Calculated properties

- tetragonal AlZr$_2$Mg in P4/mmm, neutral Al-on-Mg antisite defect, 36-atom cell, chemical potentials of the pure elements: r2SCAN formation energy -0.7 eV
- rhombohedral NbSc$_2$LiO$_6$ in R3, substitutional Co on the Li site, 1 out of 4: r2SCAN net spin moment of the cell 2 μB, largest spin moment on one atom 2.025 μB
- HfNbNiSi2 in C2/m, (010) surface, 3.8 Å film: PBEsol surface energy 2.5 J/m2
- tetragonal UAsS in P4/nmm, (100) slab, 3.8 Å slab: PBEsol+SOC work function 5.0 eV
- trigonal PtSn$_4$S$_8$Se$_2$ in P3m1, substitutional As on the Se site (next to 3 Pt), 1 out of 6: PET-MAD-S 1.6+D3(BJ) (machine-learned potential) substitution energy 0.5 eV
- monoclinic NiIrHf in P2$_1$/m: PET-OMat-S (machine-learned potential) volume 16 Å³/atom
- HfIrRh2 in P4/mmm, Ag substituting for Rh, 1 in 16: r2SCAN density of states within about 0.4 eV of the Fermi level 0.763 states/eV per atom
- monoclinic Pd$_2$Pt$_3$Ba$_8$ in C2/m, (110) slab, 7.6 Å slab: HISS (remark: doubtful: it includes the strain energy of another functional's geometry) surface energy 0.4 J/m2